Computed values

According to transition-state theory on ωB97M-V//r2SCAN+rVV10, the reaction O-H* + AlMe2(OiPr) → O-AlMe(OiPr)* + CH4 (AlMe2(OiPr) = isopropoxodimethylaluminium) at a full inhibitor layer of acetic acid (bound by AcOH + OH* → C2H3O2* + H2O; 3.4 per nm²), less one molecule per cell, on amorphous SiO2 with 4.1 OH per nm² (1.45 nm² cell, gas at 10 Pa) (remark: not checked against measurements; one patch of a glass that a learned potential made; the slab has a lower form; with estimated vibrations) has a common logarithm of the net per-site reaction rate in s⁻¹ at 150 °C, competition from other reactions ignored of 1.4, a common logarithm of the net per-site reaction rate in s⁻¹ at 250 °C, competition from other reactions ignored of 1.2 and a common logarithm of the net per-site reaction rate in s⁻¹ at 350 °C, competition from other reactions ignored of 0.6.